When the gas-phase reaction Si(NCO)4 + NH3 → Si(NCO)3(NH2) + HNCO is calculated with PBE0-D3(BJ) (remark: not checked against measurements), the reaction enthalpy at 298 K is 23.6 kJ mol⁻¹ and the reaction entropy at 298 K and 1 bar is 31 J/(mol K).

When CH3CCHCCH3(ads) → CH3CCHCCH2(ads) + H(ads) on θ-CuAl2(001) (Al termination, O precoverage 10.9 nm⁻²) (surface cell area 1.46 nm²) is calculated with rev-vdW-DF2 (remark: this method missed its lab check on clean surfaces' barriers; the surface itself rearranges; the layer rearranges into a higher form than its reference, and a lower one may exist; the layer has a lower arrangement that the search missed; the barrier may be too high, as the path starts above the reactants' lowest state; may include a further rebuilding of the surface), the activation energy of the reverse reaction from the separately adsorbed products is 2.53 eV.

When a stack of monoclinic HfO2(010) between TiN(001) electrodes with 3.7 more O per nm² (interface (2)) is calculated with HSE06 (remark: one small model of the interface; this method failed its lab check), the Φ_Bn = E_C(oxide) − E_F(metal) is 1.96 eV.

We ran optB88-vdW//rev-vdW-DF2 on the surface reaction SiH2CH3_ads → CH3_ads + SiH2_ads on NbSi2(10-12), Si termination (remark: not checked against measurements) and found that its energy change of the surface reaction, each species adsorbed on its own is -0.09 eV.